DFT results

Zn2Ca [Imma, orthorhombic]; PBEsol; electron-phonon coupling strength λ 0.348; electronic mean free path at T = 300 K 7.762 nm
MoTiGe4 [Cmmm, orthorhombic]; PBEsol; electron-phonon coupling strength λ 0.319; electronic mean free path at T = 300 K 8.552 nm
Ag7Ni [Fm-3m, cubic]; r2SCAN; electron-phonon coupling strength λ 0.095; electronic mean free path at T = 300 K 45.75 nm
AlZn2AgCa [Imm2, orthorhombic], lattice parameters set to SrAgZn2Al values; PBEsol; electron-phonon coupling strength λ 0.619; electronic mean free path at T = 300 K 6.124 nm
Hf3CN2 [Immm, orthorhombic]; r2SCAN; electron-phonon coupling strength λ 0.542; electronic mean free path at T = 300 K 7.937 nm
HfNbSi [Ima2], on the lattice of HfWSi; PBEsol; electron-phonon coupling strength λ 0.351; electronic mean free path at T = 300 K 6.122 nm
Ti2MoGe2Si4 [C222]; r2SCAN; electron-phonon coupling strength λ 0.258; electronic mean free path at T = 300 K 12.53 nm
NiRuMo2 [Pmm2, orthorhombic]; r2SCAN; electron-phonon coupling strength λ 1.206; electronic mean free path at T = 300 K 2.245 nm
Al2CuZr [Cmcm, orthorhombic]; r2SCAN; electron-phonon coupling strength λ 0.621; electronic mean free path at T = 300 K 3.075 nm
Ge3C [R3m, rhombohedral], -2.25% strain applied along the [11-20] axis; r2SCAN (remark: doubtful); electron-phonon coupling strength λ 0.230; electronic mean free path at T = 300 K 11.07 nm
LaYAgZn [F-43m]; r2SCAN; electron-phonon coupling strength λ 0.570; electronic mean free path at T = 300 K 3.404 nm
La2CuC [Immm], on the lattice of La2RuC; r2SCAN; electron-phonon coupling strength λ 0.422; electronic mean free path at T = 300 K 6.359 nm
AuCuY2 [Fm-3m, cubic], lattice parameters set to Y2CuGa values; PBEsol; electron-phonon coupling strength λ 0.447; electronic mean free path at T = 300 K 5.537 nm
Pd2MoZr3Si3 [Amm2, orthorhombic]; PBEsol (remark: doubtful); electron-phonon coupling strength λ 0.417; electronic mean free path at T = 300 K 3.655 nm
Al3AgTi4 [Pmmm, orthorhombic]; r2SCAN; electron-phonon coupling strength λ 0.382; electronic mean free path at T = 300 K 4.190 nm
MnP-type NiSi [Pnma]; PBEsol; electron-phonon coupling strength λ 0.211; electronic mean free path at T = 300 K 15.17 nm